Simulation summary

Within r2SCAN+U, Na3NiOs2O9 (sodium nickel osmium oxide) [P-3m1, No. 164] is found to have a ħω_p of 1.65 eV, a Fermi velocity vF (rms) of 2.80 ×10⁵ m/s, a resistivity–mean free path product (ρλ) of 53.6 ×10⁻¹⁶ Ω m², a smallest principal plasma frequency of 0.60 eV, a largest principal value of ωp of 1.98 eV and a best-axis ρλ of 37.8 ×10⁻¹⁶ Ω m². Gd4OsBr4 [C2/c] was studied in r2SCAN+rVV10, where its energy above hull (E_hull) equals 0.0 meV per atom, its cohesive energy Ec equals 4.94 eV per atom, its density ρ equals 7.24 g/cm3 and its formation energy per atom including spin-orbit coupling equals -1.419 eV per atom. Within r2SCAN, ScMgSn2 intermetallic [I4/mmm, No. 139] is found to have an average Sc Bader charge of 1.33 e, an average Mg Bader charge of 1.33 e and an average Sn Bader charge of -1.33 e. Na2Sr2Zn intermetallic [I4/mmm, No. 139] was studied in r2SCAN, where its reflectivity (450 nm) equals 60 %, its reflectivity (550 nm) equals 74 %, its reflectivity (633 nm) equals 78 % and its reflectivity (650 nm) equals 78 %.